a single Mo adatom on one layer of pseudomorphic Rh on Ir(111) was studied in RPBE (remark: the same calculation in r2SCAN+rVV10 missed its lab check on metal adatoms; the added element's arrangement is assumed), where its adatom binding energy relative to the free atom (negative = bound) equals -4.176 eV. Within DFT-r2SCAN, a single K interstitial in amorphous SiOₓ, x = 1.5 (charge +1, Fermi level at mid-gap, mean over cells' lowest sites) (remark: not checked against measurements; the glass is a bond-switching model) is found to have a solution energy with bulk potassium as the reference state of -1.65 eV and a solution energy relative to an isolated K atom of -2.49 eV. Within scalar-relativistic r2SCAN, an isolated pair of neutral V and Pd atoms (lowest electronic state found, spin-unrestricted) is found to have a number of spin-up minus spin-down electrons with the atoms 0.25 Å apart of 1, a number of spin-up minus spin-down electrons with the atoms 0.3 Å apart of 1, a number of spin-up minus spin-down electrons with the atoms 0.35 Å apart of 1, a number of spin-up minus spin-down electrons with the atoms 0.4 Å apart of 1, a number of spin-up minus spin-down electrons with the atoms 0.45 Å apart of 1 and a number of spin-up minus spin-down electrons with the atoms 0.5 Å apart of 1. The etch step (*O)3SiH + HCl(g) → (*O)2SiHCl + *OH (HCl breaking the Si-O back bond) on (101) surface of α-cristobalite SiO₂ with a single-silanol density of 4.9 nm⁻² (1.63 nm² cell) was studied in HSE06-D3(BJ)//r2SCAN+rVV10 with a ωB97M-V cluster correction (remark: r2SCAN+rVV10 missed its lab check on barriers), where its barrier height ΔE‡ above the adsorbed pre-reaction complex equals 1.54 eV, its transition-state energy minus the sum of the isolated reactant energies equals 1.06 eV and its reverse activation energy equals 0.41 eV. An O atom (neighbours Zn at 1.87 Å (which has 4 O), Zn at 1.87 Å (3 O), In at 2.05 Å (5 O); 2.54 Å from the defect) at an O vacancy (charge +2; the missing O was bonded to 1 In, 1 Ga and 1 Zn; nearest metals In at 2.1 Å, Zn at 2.2 Å, Ga at 2.4 Å, Zn at 2.9 Å and Zn at 3.0 Å) in InGaZnO₄ in the amorphous phase was studied in r2SCAN with half a core hole (remark: such values missed their lab check; a learned potential made the glass), where its ΔE_onset (O K-edge XAS, relative to the same atom without the defect) equals -0.03 eV and its shift of the intensity-weighted mean energy of the O K-edge absorption vs. the same atom with the defect absent equals -0.07 eV. Within DFT-HSE06, interstitial Pt (Ptᵢ) in 4H-SiC (in its lowest form at each charge) (remark: not checked against measurements) is found to have a V_rel (q = 0) of 21.6 Å³, a dE_f/dε for biaxial strain in the (001) plane, tension positive, q = 0 of -693 meV/%, a strain derivative of the defect formation energy for uniaxial stress along [100] (tensile strain positive), charge state 0, minimum over defect orientations of -350 meV/% and a maximum ∂E_form/∂ε over orientations, uniaxial tension along [100] with lateral relaxation, charge state 0 of -196 meV/%. Within r2SCAN-D4/SMD//B3LYP-D4, H₃O⁺-assisted hydrolysis of Ge(SiH₃)(OH)₂–SiH₃ (a cluster mimicking SiGe) at the Ge–Si bond in water (3 further explicit waters, etchant at 1 mol/L, direct path with no adduct) (remark: this method missed its lab check; the change with temperature is unreliable; probably too high, as the hydronium must stay beside the bond; ωB97M-V's barriers for Ge and SiGe are far above those from measured etch rates) is found to have a log10 of the pseudo-first-order Eyring rate constant per bond in s⁻¹ at 80 °C and 1 mol/L etchant of -15.9 and a log10 of the pseudo-first-order Eyring rate constant per bond in s⁻¹ at 160 °C and 1 mol/L etchant of -12.6. Within DD-r2SCAN, interstitial Ta (Taᵢ) in baddeleyite-type HfO₂ (net spin 0 μB at charge +5 and 1 μB at charge +4) (remark: the same atoms are lower as another defect; an unsure charge correction; such values missed their lab check) is found to have a PL band width W(0 K) for electron capture by the +5 state of 0.52 eV. The etch step (*Si)2(*SiCl)Si• + SF4(g) → (*Si)2(*SiCl)SiF + SF3(g) (the dangling bond taking F from SF4) on Si(100)-(2×1), with one Cl on each dimer atom (1.18 nm² cell) was studied in HSE06-D3(BJ)//r2SCAN+rVV10 with a ωB97M-V cluster correction (remark: not checked against measurements), where its E_ads before reaction (negative = bound) equals -0.07 eV, its energy of reaction between the separated reactants and the separated products equals -1.65 eV, its reaction energy from the separated reactants to the adsorbed products, before desorption equals -1.86 eV and its reaction energy of the product desorption step equals 0.22 eV. A Hf-for-Li substitution (HfLi) in trigonal LiNbO₃ was studied in DFT-r2SCAN (remark: the spin is unsure), where its number of unpaired electrons (q = +3) equals 0.0 and its number of unpaired electrons (q = +2) equals 1. Off-center substitutional O at the Al site in Ni₅Al₃ (Cmmm) (the 2b Al site, with the a axis shorter than b) was studied in DFT-r2SCAN, where its Ω_rel (supercell size: 192 sites) equals -1.5 Å³, its nearest defect atom–Al distance equals 1.80 Å, its off-centre displacement of the O defect atom from its site equals 1.11 Å and its Bader net charge of the oxygen atom forming the defect equals -1.31 e. Within rev-vdW-DF2, the reaction Rh(EtCp)(chd)(g) + 57/2 N2O(g) → Rh(s) + 13 CO2(g) + 6 H2(g) + 57/2 N2(g) + 5/2 H2O(g) (chd: 1,3-cyclohexadiene) (remark: this method missed its lab check, putting depositions too far uphill) is found to have an E_elec(products) − E_elec(reactants) of -64.94 eV, a Gibbs free energy of reaction at 200 °C and 1 bar partial pressure of each gas of -81.32 eV, a Gibbs free energy of reaction at 300 °C and 1 bar partial pressure of each gas of -84.25 eV and a Gibbs free energy of reaction at 400 °C and 1 bar partial pressure of each gas of -87.24 eV.